Computed values

formula & space group & method & √⟨v_F²⟩ [×10⁵ m/s] \\
\hline
B2 ZrCo & Pm-3m & DFT (r2SCAN) & 5.62 \\